With G₀W₀@r²SCAN, we obtain for orthorhombic Sc3ZrN4 (Cmmm) (remark: a lower bound) a quasihole lifetime at 2 eV from one-shot GW of 32.9 fs and an inelastic mean free path (IMFP) of 2 eV holes from G₀W₀ of 14.5 nm.